clinocervantite (SbO₂) | r2SCAN+rVV10 with the gap of HSE06, with independent particles | thin-film extinction coefficient (k) at λ = 193 nm 0.84 | n_film(193 nm) 2.55
AuCl (P42/ncm) | r2SCAN with the gap of HSE06, with independent particles | thin-film extinction coefficient (k) at λ = 193 nm 1.41 | n_film(193 nm) 1.90
Ni₃Sc₁₂N₁₂H₂ (No. 71) | r2SCAN, with independent particles | thin-film extinction coefficient (k) at λ = 193 nm 1.52 | n_film(193 nm) 2.42
LiY₆Al₃S₁₄ (No. 143) | r2SCAN with the gap of HSE06, with independent particles | thin-film extinction coefficient (k) at λ = 193 nm 1.78 | n_film(193 nm) 2.66
GeNBr (No. 29) | r2SCAN with the gap of HSE06, with independent particles | thin-film extinction coefficient (k) at λ = 193 nm 0.72 | n_film(193 nm) 2.15
AcN (No. 160) | r2SCAN with the gap of HSE06, with independent particles | thin-film extinction coefficient (k) at λ = 193 nm 1.30 | n_film(193 nm) 2.56
Ba₃GaN₃HF (No. 2) | r2SCAN with the gap of HSE06, with independent particles | thin-film extinction coefficient (k) at λ = 193 nm 1.05 | n_film(193 nm) 2.16
Ca₂Nb₂O₇ (No. 4) | r2SCAN with the gap of HSE06, with independent particles | thin-film extinction coefficient (k) at λ = 193 nm 1.29 | n_film(193 nm) 2.69
hauerite (MnS₂) (No. 205) | r2SCAN with the gap of HSE06, with independent particles | thin-film extinction coefficient (k) at λ = 193 nm 1.07 | n_film(193 nm) 2.71
Al4GeTe (P4/nmm) | r2SCAN, with independent particles | thin-film extinction coefficient (k) at λ = 193 nm 2.28 | n_film(193 nm) 0.56 | film thickness required to reach an optical density of 3 at 193 nm 51 nm
Mg₂Hg₂Te₃I₂ (No. 164) | r2SCAN+rVV10, with independent particles | thin-film extinction coefficient (k) at λ = 193 nm 1.92 | n_film(193 nm) 1.92
NiIrO₄ (No. 65) | r2SCAN, with independent particles | thin-film extinction coefficient (k) at λ = 193 nm 1.50 | n_film(193 nm) 1.97
Ga₁₁Ti₂V₁₁O₄₈ (No. 1) | r2SCAN with the gap of HSE06, with independent particles | thin-film extinction coefficient (k) at λ = 193 nm 1.21 | n_film(193 nm) 2.18
AsP (No. 160) | r2SCAN, with independent particles | thin-film extinction coefficient (k) at λ = 193 nm 2.79 | n_film(193 nm) 1.21
Ba₄InO (No. 63) | r2SCAN, with independent particles | thin-film extinction coefficient (k) at λ = 193 nm 0.90 | n_film(193 nm) 0.82
Ga₅Se₈ (No. 216) | r2SCAN+rVV10, with independent particles | thin-film extinction coefficient (k) at λ = 193 nm 2.39 | n_film(193 nm) 2.26 | film thickness required to reach an optical density of 3 at 193 nm 43 nm
YMg₃N₃ (No. 194) | r2SCAN with the gap of HSE06, with independent particles | thin-film extinction coefficient (k) at λ = 193 nm 1.29 | n_film(193 nm) 2.53
KTaSb₂O₆ (No. 205) | r2SCAN with the gap of HSE06, with independent particles | thin-film extinction coefficient (k) at λ = 193 nm 1.19 | n_film(193 nm) 2.09
Y₃Ir₅Cu (No. 164) | r2SCAN, with independent particles | thin-film extinction coefficient (k) at λ = 193 nm 1.99 | n_film(193 nm) 1.65 | film thickness required to reach an optical density of 3 at 193 nm 54 nm
RuAl₃ (No. 139) | r2SCAN, with independent particles | thin-film extinction coefficient (k) at λ = 193 nm 3.00 | n_film(193 nm) 1.91 | film thickness required to reach an optical density of 3 at 193 nm 35 nm
SrMgNiH₄ (No. 198) | r2SCAN with the gap of HSE06, with independent particles | thin-film extinction coefficient (k) at λ = 193 nm 0.53 | n_film(193 nm) 1.93
LaPd3O4 (Pm-3n) | r2SCAN, with independent particles | thin-film extinction coefficient (k) at λ = 193 nm 1.44 | n_film(193 nm) 1.90
HfRu2Ir2Ga2Al (R3m) | r2SCAN+rVV10, with independent particles | thin-film extinction coefficient (k) at λ = 193 nm 2.27 | n_film(193 nm) 2.23 | film thickness required to reach an optical density of 3 at 193 nm 46 nm
Bi₂SF₄ (No. 166) | r2SCAN with the gap of HSE06, with independent particles | thin-film extinction coefficient (k) at λ = 193 nm 2.01 | n_film(193 nm) 1.22